Calculated properties

## Ta₃Pt (Pm3̄n)
r2SCAN+SOC results
density of states within about 0.4 eV of the Fermi level: 0.912 states/eV per atom

## Ru2InPb3 (Fmmm)
DFT (r2SCAN) results
density of states within about 0.4 eV of the Fermi level: 0.789 states/eV per atom

## A15 V₃Sn, Mo dopant on a vanadium site, dopant: Mo, 4.17%
HISS results
density of states within about 0.4 eV of the Fermi level: 0.669 states/eV per atom

## La₂Rh₃ZnGe₄ (P4̄m2), neutral Ge vacancy (site 3 of 3), 30-atom host supercell
optB88-vdW results
density of states within about 0.4 eV of the Fermi level: 0.612 states/eV per atom

## CuIn₂ (I4₁/acd)
DFT (LDA) results
density of states within about 0.4 eV of the Fermi level: 0.311 states/eV per atom

## Ta₃WCu₄Al₄ (Cm), neutral Ta vacancy (next to 5 Al, 7 Cu, 3 Ta and 1 W), 36-atom host supercell
DFT (LDA) results
density of states within about 0.4 eV of the Fermi level: 0.482 states/eV per atom

## Y₅Sb₃ (P6₃/mcm)
DFT-PBEsol results
density of states within about 0.4 eV of the Fermi level: 0.777 states/eV per atom

## IrCuAl (I4mm)
DFT (r2SCAN) results
density of states within about 0.4 eV of the Fermi level: 0.320 states/eV per atom

## V₇Ru (Im3̄m)
hybrid DFT (HSE06) results
density of states within about 0.4 eV of the Fermi level: 1.062 states/eV per atom

## Co2Pd3Pt5Cu6 (P1)
DFT (r2SCAN) results
density of states within about 0.4 eV of the Fermi level: 0.695 states/eV per atom
spin polarisation near the Fermi level: -24.29 %
largest spin moment on one atom: 2.154 μB

## SrIrRhO6 (P312), neutral Sr interstitial, 27-atom cell
DFT-PBEsol results
density of states within about 0.4 eV of the Fermi level: 0.586 states/eV per atom
spin polarisation near the Fermi level: 1.40 %
net spin moment of the cell: 1.682 μB
largest spin moment on one atom: 0.454 μB

## Ca₂TiIr₃ (P6₃/mmc), neutral Ca-on-Ir antisite, 36-atom host supercell
mBEEF results
density of states within about 0.4 eV of the Fermi level: 0.619 states/eV per atom